First-principles data

| formula | case | method | remark | binding energy of the occupied level numbered 21 from the HOMO, degenerate sets counted once [eV] | binding energy of the occupied level numbered 22 from the HOMO, degenerate sets counted once [eV] |
|---|---|---|---|---|---|
| gaseous CF2BrCF2Br | name: 1,2-dibromotetrafluoroethane | G0W0@ωB97X-D3(BJ)//ωB97X-D3(BJ) | not checked against measurements | 38.8 | 40.7 |